At the PET-MAD-S 1.6 (machine-learned potential) level, HfMoSi₄ [No. 123] (remark: without LO-TO splitting) shows a maximum zone-center phonon frequency (no LO-TO splitting) of 392 cm⁻¹.

At the r2SCAN level, a neutral vacancy on the Lu sublattice in LuSi₂NbO₈ [No. 82] (60-atom supercell, referenced to the pure elements) shows a ΔE_f of 15.7 eV.

At the TASK level, a F-for-N substitution (next to 2 Hf and 4 Ti) in ordered Hf₀.₅Ti₃.₅CN [No. 25] (on 1 of 6 sublattice sites) shows an electronic density of states near the Fermi level (within about 0.4 eV) of 0.480 states/eV per atom.

According to r2SCAN, La₃Ru [No. 62] has a cell length a of 7.251 Å, a lattice parameter b of 10.04 Å and a c of 6.843 Å.

At the MACE-MPA-0 (machine-learned potential) level, a neutral Li interstitial in Cd₂Zn₄S₅Se [No. 8] (36-atom supercell, referenced to the pure elements) shows a ΔE_f of -1.0 eV.

According to HSE12, HfZrTi6Pd8In4Sb4 [C2] has a calculated band gap of 0.8 eV.

At the HSE06 level, Li₂Cu₂TiS₄ [No. 121] shows a calculated band gap of 2.7 eV.

At the AM05 level, a neutral Au vacancy in PtAuBi6 [C2/m] (32-atom cell, from the pure elements) (remark: doubtful: it includes the strain energy of another functional's geometry) shows a ΔE_f of 0.6 eV.

At the HSE06 level, a Ge-for-Si substitution in Hf₃IrAl₃Si₂ [No. 157] (on 1 of 6 sublattice sites) shows an electronic density of states near the Fermi level (within about 0.4 eV) of 0.446 states/eV per atom.

According to r2SCAN+rVV10, TiMo₃S₅Se₃ [No. 8] has a cell length a of 25.57 Å, a lattice parameter b of 3.253 Å and a c of 5.675 Å.

According to PBEsol, a S-for-N substitution in Hf₄ZnSnN₂ [No. 187] (on 1 of 8 sublattice sites) has an electronic density of states near the Fermi level (within about 0.4 eV) of 0.375 states/eV per atom.

At the r2SCAN+SOC level, a Si-for-Ga substitution (12-fold site) in Y₇Ga₃N₂ [No. 10] (on 1 of 6 sublattice sites) shows an electronic density of states near the Fermi level (within about 0.4 eV) of 0.423 states/eV per atom.

At the r2SCAN level, the (010) surface of SrVO3 [P21/m] (4.0 Å film) shows an electron affinity χ of 1.9 eV.

According to PBEsol, a neutral I vacancy in K5PdO2I [P4/mmm] (36-atom cell, from the pure elements) has a ΔE_f of 3.8 eV.

According to HSE06, an In-for-Tl substitution in TlSbP₂S₆ [No. 4] (on 1 of 4 sublattice sites) has a substitution energy of 0.5 eV.

According to r2SCAN, the (100) surface of ScMo5 [C2/m] (14.3 Å film) has a surface formation energy of 3.1 J/m2.

According to vdW-DF, a Pt-for-Mg substitution (6-fold site) in ordered inverse spinel Mg₂TiO₄ (on 1 of 8 sublattice sites) (remark: doubtful: it includes the strain energy of another functional's geometry) has a substitution energy of 6.9 eV.

At the PET-OMat-S (machine-learned potential) level, the (0 0 1) surface plane of BeTlCl₃ [No. 12] (10.5 Å thick film) shows a surface formation energy of 0.0 J/m2.

At the SCAN+rVV10 level, the (0 0 1) surface plane of NbMoSi [No. 62] (16.1 Å thick film) shows a work function Φ of 4.6 eV.

At the r2SCAN level, Sn substituting for Al (next to 2 As and 2 P) in Ga2Al2PAs3 [Amm2] (1 in 8) (remark: doubtful) shows a substitution energy of 2.1 eV.

At the r2SCAN level, Pb5CdSe6 [C2/m] shows a V/N of 28 Å³ per atom.

According to PBEsol, the (110) surface of Ru2RhNi2Al5 [P4mm] (8.4 Å film) has a surface formation energy of 2.2 J/m2.

According to CHGNet 0.3.0 (machine-learned potential), NaNdO₂ [No. 141] has a V/N of 16 Å³ per atom.

According to PBEsol, the (0 1 0) surface plane of C54 TiGe₂ (10.7 Å thick film) has a work function Φ of 4.6 eV.